Computed values

| compound | space group | case | method | remark | result |
|---|---|---|---|---|---|
| electron-induced loss of a singly charged oxygen cation from gas-phase RuO2H2 leaving neutral Ru(O)H2 and 2 free electrons | - | - | CCSD(T)//ωB97X-D3(BJ) | not checked against measurements; some of this molecule's thresholds have a large triples correction | 0 K thermochemical threshold energy 19.17 eV |
| diamond cubic Si | Fd-3m | point defect As(Si), 1E20 defects/cc, defect charge +1, free-carrier scattering off | HSE06 (partly with r²SCAN force constants) + T-matrix and Boltzmann transport | the same calculation in r2SCAN missed its lab check on dopants that give free carriers | average rate of phonon scattering by defects at 1 THz 0.079 ns⁻¹; average rate of phonon scattering by defects at 1.5 THz 0.47 ns⁻¹; average rate of phonon scattering by defects at 2 THz 2.0 ns⁻¹; average rate of phonon scattering by defects at 3 THz 35 ns⁻¹; average rate of phonon scattering by defects at 4 THz 80 ns⁻¹; average rate of phonon scattering by defects at 6 THz 40 ns⁻¹ |
| amorphous SiO2 with 4.1 OH per nm² | - | reaction O-H* + Hf(OiPr)4 → O-Hf(OiPr)3* + iPrOH (Hf(OiPr)4 = tetraisopropoxohafnium) at a full inhibitor layer of acetic acid (bound by AcOH + OH* → C2H3O2* + H2O; 3.4 per nm²), less one molecule per cell,, 1.45 nm² cell | r²SCAN+rVV10 | an unconfirmed saddle; one patch of a glass that a learned potential made; the slab has a lower form | atoms-in-molecules (AIM) charge of the reacting H atom at the transition state 0.64 e; atoms-in-molecules (AIM) charge of the reacting Hf atom at the transition state 2.66 e |
| Ti→Rh substitution (Ti in place of Rh) at the Σ3 (111)[1-10] symmetric tilt GB in CsCl-structure RhAl | - | solute coverage of one atom per 0.61 nm² | DFT-r2SCAN | not checked against measurements | E_seg,min (from a substitutional site in bulk RhAl, negative if bound) -1.19 eV |
| a-Al2O3 (7.2 OH/nm²) | - | HfCl4 adsorbed on a full inhibitor layer of bis(dimethylamino)dimethylsilane (bound by SiMe2(NMe2)2 + H* → SiC4H12N* + C2H7N; 1.8 per nm²), 1.11 nm² supercell | rev-vdW-DF2//r²SCAN+rVV10 | not checked against measurements; includes a rearrangement of the surface; one patch of a glass that a learned potential made; the slab has a lower form | molecular adsorption energy (negative if bound) -1.00 eV |
| (10-10) face of AlN whose topmost Al atoms each carry one NH2 and whose topmost N atoms each carry one H | - | band of the Al-N stretch of NH2 bonded to Al and Mo (mixed with the rock of NH2 bonded to Al and Mo; wag of NH2 bonded to Al; one mode per cell) at the reacting site after the step N-H* + MoO2Cl2 → N-MoO2Cl* + HCl, cell area 0.9 nm² | rev-vdW-DF2 | the product may have lower forms | average length of the bonds undergoing the stretching vibration 1.915 Å |
| wurtzite Al0.75Sc0.25N with Ga on 16.7% of the cation sites | - | (0001) film at -2% biaxial strain, one quasi-random Al28Sc12Ga8N48 cell, single domain | DFT-PBEsol | not checked against measurements | piezoelectric constant e33 1.49 C/m²; piezoelectric constant e31 -0.75 C/m²; piezoelectric constant e15 -0.43 C/m²; substrate-clamped piezoelectric coefficient (e31,f) -1.41 C/m² |
| amorphous Ga-Zn-O with Ga:Zn = 1:5 | - | O atom (neighbours Zn at 1.98 Å (which has 5 O), Zn at 2.00 Å (4 O), Zn at 2.01 Å (4 O), Zn at 2.01 Å (4 O); 2.49 Å from the defect) at interstitial H (charge 0; as H on metal; nearest metals Zn at 1.8 Å, Zn at 1.8 Å, Zn at 2.7 Å, Zn at 2.9 Å and Zn at 2.9 Å) | LAK on r²SCAN geometries | a learned potential made the glass; this form is never the stable one in HSE06 | isotropic ¹⁷O hyperfine constant a_iso -33.7 MHz; ¹⁷O hyperfine tensor eigenvalue closest to zero -13.3 MHz; ¹⁷O HFC tensor principal value of intermediate magnitude -13.6 MHz; principal value of A(¹⁷O) with the largest magnitude -74.1 MHz |
| GaF3 + N2H4 → Ga(NH2NH)F2 + HF (gas-phase protonolysis) | - | - | ωB97X-D3(BJ) | - | length of the reacting Ga–F bond in the first reactant 1.73 Å; Mayer bond order of the first reactant's reacting gallium–fluorine bond 1.06; atomic charge of Ga in the first reactant from Hirshfeld population analysis 0.83 e; H–N bond length (reacting bond, second reactant) 1.02 Å; MBO of the reacting H–N bond in reactant 2 0.99 |
| amorphous In2O3 | - | O atom (bonded to 4 In at 2.14 to 2.28 Å), defect-free, quenched sample 1 | r²SCAN with semicore states | such values missed their lab check; a learned potential made the glass | ¹⁷O QCC (C_Q) -1.58 MHz |
| interstitial F in amorphous In-Ga-Zn oxide (In:Ga:Zn = 1:2:1) | - | mean over sites, Fermi level at the conduction band minimum, against ½F2 | DFT-r2SCAN | a learned potential made the glass; not checked against measurements | charged-state formation energy (q = -1) -3.24 eV |
| a-InGaZnO4 cooled at a rate of 270 × 10¹² K/s | - | O atom (bonded to 2 In, 1 Ga and 1 Zn; 2.55 Å from the defect) at an O vacancy holding one H (charge +1; as H on metal; the missing O was bonded to 2 In and 2 Ga; nearest metals Ga at 1.8 Å, In at 2.1 Å, Ga at 2.3 Å, In at 2.5 Å and In at 3.6 Å) | LAK on r²SCAN geometries | such values missed their lab check; a learned potential made the glass | ¹⁷O QCC (C_Q) 3.80 MHz |
| hydroxylated monoclinic ZrO2(-111), with 4.5 bridging OH per nm² | - | band of the bend of OH bonded to two Zr (the lower in wavenumber of 2 such; 2 modes per cell) at the reacting site before the step O-H* + HfCl4 → O-HfCl3* + HCl, 1.3 nm² cell | DFT-PBEsol | such values missed their lab check in r2SCAN+rVV10 | intensity-weighted band centre (harmonic) 702 cm-1 |
| decomposition of SiI2* into SiI* and I* over Ni/Si-terminated NiSi(010) (lattice constants ordered b < a < c) | - | - | rev-vdW-DF2 | this method missed its lab check | barrier height from the adsorbed reactant to the transition state 0.19 eV; apparent activation barrier, referenced to the gas-phase reactant -2.93 eV |
| Ta-doped 2H-WSe2 (P63/mmc) with 4.17% of W sites substituted (6.7×10²⁰ cm⁻³) | - | layered bulk crystal, periodically repeated neutral dopants, lattice parameters fixed at the undoped r2SCAN+rVV10 values | r²SCAN on r²SCAN+rVV10 geometries | the same calculation in HSE06 missed its lab check | relative spin-orbit correction to the hole conductivity mass (host bands held rigid, equal hole density) -11 % |
| a 3-layer stack of H-MoTe2 in AbA BcB CaC stacking | - | sites lettered from the bottom, anions in capitals, doped by two symmetric gates, carriers at 300 K, atoms held fixed | DFT (LDA) | not checked against measurements; rough if the carriers fill a light pocket | Fermi level relative to the valence band maximum at a hole density of 3×10¹³ cm⁻² 13 meV; Fermi level relative to the valence band maximum at a hole density of 1×10¹³ cm⁻² 42 meV; Fermi level relative to the valence band maximum at a hole density of 0.3×10¹³ cm⁻² 75 meV; Fermi energy minus conduction-band-edge energy for a 2D electron concentration of 0.3×10¹³ cm⁻² -71 meV; Fermi energy minus conduction-band-edge energy for a 2D electron concentration of 1×10¹³ cm⁻² -38 meV; Fermi energy minus conduction-band-edge energy for a 2D electron concentration of 3×10¹³ cm⁻² -3 meV |
| wurtzite GaN | P63mc | point defect La(Ga), neutral defects, 1 × 10²⁰ cm⁻³, 300 K, RTA | HSE06 (partly with r²SCAN force constants) + T-matrix and Boltzmann transport | the same calculation in r2SCAN missed its lab check; from a small supercell, whose images affect the defect strongly | frequency up to which the spectral thermal conductivity integrates to 50% of κ_lat 3.3 THz; phonon MFP Λ at κ_cum/κ_L = 50% 140 nm |
| Si3Ge (P-4m2) with In on 4.17% of the Si sites (1.5×10²¹ cm⁻³) | - | ordered alloy, periodic array of neutral dopants, site beside 2 Si and 2 Ge, at the undoped r2SCAN lattice, site symmetry mm2, no spin-orbit coupling | TASK on r²SCAN geometries | not checked against measurements; another form is close in energy, and other methods may prefer it | shift of the valence band maximum on doping, referenced to the host atomic cores 0.304 eV; unfolded weight at the valence band edge E_v 85 %; In share of the VB edge 8.8 %; host-core-aligned shift of the conduction band minimum (CBM) with doping 0.093 eV; CBM spectral weight 97 %; fraction of the conduction band edge state on indium 2.3 % |
| the gas-phase dissociative ionization e⁻ + SnCl2(OiPr) → SnCl2 + OiPr⁺ (rearranged) + 2 e⁻ | - | - | B2GP-PLYP-D3(BJ)//ωB97X-D3(BJ) | not checked against measurements | 0 K thermochemical threshold energy 7.01 eV |
| gas-phase reaction MoF6 + cyclo[NHSiH2NHSiH2] → Mo(cyclo[NSiH2NHSiH2])F5 + HF | - | second reactant: a molecular model of a silazane ring of two Si; surface modeled: silicon nitride | ωB97X-D3(BJ) | a structure keeps a stray imaginary mode | H–N bond length (reacting bond, second reactant) 1.00 Å; MBO of the reacting H–N bond in reactant 2 0.96 |
| bare Mo(110) | - | reaction MoCp2H2 → MoH(C5H5)2* + H* (MoCp2H2 = bis(cyclopentadienyl)dihydridomolybdenum) at a full inhibitor layer of aniline (bound by aniline → C6H6N* + ½ H2; 2.6 per nm²), less one molecule per cell,, 1.54 nm² cell, gas at 10 Pa | transition-state theory on r²SCAN+rVV10 | not checked against measurements; with estimated vibrations | k_B T² d ln k/dT for the reaction from the adsorbed state at 250 °C 0.29 eV; log₁₀ of the Arrhenius prefactor for the surface reaction starting from the adsorbed state, in s⁻¹, at 250 °C 13.1; log10 k_fwd (k_fwd in s⁻¹, adsorbed reactant) at 250 °C 10.3; log10(k_−1/s⁻¹) for the reverse step at 250 °C 6.8; log10 of the reaction probability per impingement at T = 250 °C 0.0 |
| gaseous In(OH2)⁻ | - | triplet, in loosely held pieces, anion of: aquaindium | r²SCAN-D4//ωB97X-D3(BJ) | the singlet is spin-contaminated, so the true gap is probably about twice this | electronic energy of the singlet state with respect to the triplet state 0.09 eV |
| SiBr3CH3 adsorbed on Mo/Si-terminated tetragonal MoSi2(110) | - | - | RPBE//rev-vdW-DF2 | the same calculation in rev-vdW-DF2 missed its lab check on binding energies | G_ads (harmonic), 10 Pa, 200 °C 0.60 eV; G_ads (harmonic), 10 Pa, 300 °C 0.87 eV; G_ads (harmonic), 10 Pa, 400 °C 1.13 eV |
| Ru | P63/mmc | atomic O adsorbate on the (0001)-oriented surface, unreconstructed vicinal (01-19) surface, alternating A and B steps, mean terrace width 10.5 Å, one O per 8.1 Å of step, O in an hcp site at the close-packed A step (square microfacet), bound to 2 step-edge and 1 terrace Ru atoms | RPBE on rescaled PBEsol geometries | not checked against measurements | ΔE vs. lowest-energy terrace site -0.03 eV |